Simulation summary

formula	symmetry	theory	remark	E_mix (ref. HfO2 and TiO2, both P42/nmc) [meV atom⁻¹]
hafnium titanate	I41/a, No. 88	PBEsol	doubtful: the cell and its end members may not have kept one structure	-57.56
Hf3TiO8	I-42m, No. 121	PBEsol	-	-25.27